Formula, Symmetry, Functional, ΔEf [eV atom⁻¹]
K2NaGaP2, Ibam, r2SCAN+rVV10, -0.60